DFT results

Q: What does ωB97M-V/SMD//B3LYP-D4 give for the aqueous cleavage of the Si-O bond of Si(OH)3-OH by HF2⁻ (6 further explicit waters, etchant at 1 mol/L, associative path) (remark: this method missed its lab check; in ωB97M-V/SMD it lies below a neighboring minimum, so is no barrier from that side)?
A: The Gibbs free energy of the second transition state (H transfer) relative to the separated reactants at 25 °C is 38.7 kJ/mol.

Task: estimate the ωB97M-V/SMD//B3LYP-D4 result for Ge-N scission by HCl at an oxidized Ge nitride surface (aqueous, cluster model GeF3-NH2) (3 further explicit waters, etchant at 1 mol/L, its parts already together, associative path) (remark: this method missed its lab check; in ωB97M-V/SMD it lies below a neighboring minimum, so is no barrier from that side).
Answer: Gibbs free energy of the second transition state (H transfer) relative to the separated reactants at 25 °C -26.2 kJ/mol